Formula	Space group	Case	Functional	Remark	Result
klockmannite CuSe	-	started as P63/mmc	rev-vdW-DF2	-	calculated Eg 0.00 eV
Mn2Ta2O7	Fd-3m, cubic	spins ferromagnetic	GGA-PBEsol	-	largest atomic spin magnetic moment 4.676 Bohr magnetons
ordered Ga0.75Al0.25P	P3m1, trigonal	-	GGA-PBEsol	without LO-TO splitting	highest Γ-point phonon frequency 443 cm⁻¹
WMoS3Se	P3m1	-2.25% biaxial strain in the (0001) plane, other dimensions held	PET-OMAD-S+D3(BJ) (machine-learned potential)	-	strain energy Es 17.40 meV atom⁻¹; average in-plane stress (tensile positive) -7.652 GPa
YPd2Si2	I4/mmm	on the lattice of YNi2Si2	GGA-PBEsol	-	electronic DOS in a window of about ±0.2 eV centered on the Fermi energy 0.445 states/eV per atom; shear modulus (VRH average) 80.33 GPa; E_Hill 218.1 GPa; stiffness matrix element C11 334.5 GPa; stiffness matrix element C12 164.1 GPa; stiffness matrix element C13 241.4 GPa
WMoSe2Te2	P-6m2, hexagonal	+2.4% biaxial strain in the (0001) plane, other dimensions held	rev-vdW-DF2	-	calculated minimum direct energy gap 0.220 eV
CuIn	P4/mmm, tetragonal	started as Cmmm	LDA	doubtful	average electron speed at the Fermi level 10.78 10⁵ m/s
HfZr2TiSi4	Pmm2, orthorhombic	-	r²SCAN+rVV10	-	electronic DOS in a window of about ±0.2 eV centered on the Fermi energy 0.389 states/eV per atom
InBP2	R3m, rhombohedral	-3.6% biaxial strain in the (0001) plane	LDA	-	electronic DOS in a window of about ±0.2 eV centered on the Fermi energy 0.256 states/eV per atom; average electron speed at the Fermi level 5.472 10⁵ m/s; average in-plane stress (tensile positive) -3.681 GPa
Cs2Cu3VF12	C2/m	-	PBE+U	-	a-axis length 12.43 Å; b-axis lattice constant 7.128 Å; c lattice constant 8.015 Å; conventional-cell β 121.3 °
ZrPbSi2O8	Pmmm	at 2.5 GPa	GGA-PBE	-	mean atomic volume 11.0 A^3/atom
SnMoS4	-	two-dimensional structure, +1% biaxial strain in its plane	GGA-PBE	-	electron work function 6.00 eV